Crystal	Space group	Theory	Lowest q = 0 optical phonon frequency ν_opt (minus sign if imaginary) [cm⁻¹]	Mean high-frequency relative permittivity	Mean long-wavelength refractive index
Sr2PtH4	I4/mmm	BLYP+D3(BJ)-ATM	89.04	8.201	2.864